DFT results

HfZrO4 [Pc], Al on Zr's site next to W on Hf's site, polar orthorhombic phase, Hf and Zr in alternate (001) planes, charge +1, atom: W with 7 O at 1.85 to 2.24 Å, part of the defect
functional: r2SCAN ΔSCF
remark: such values missed their lab check, which had only other elements
W 4f core-level binding energy shift relative to substitutional W on the Hf site in charge state +2: -0.30 eV
initial-state contribution to the W 4f core-level shift relative to substitutional W on the Hf site in charge state +2: -0.33 eV
final-state contribution to the W 4f core-level shift relative to W on the Hf site in charge state +2: 0.03 eV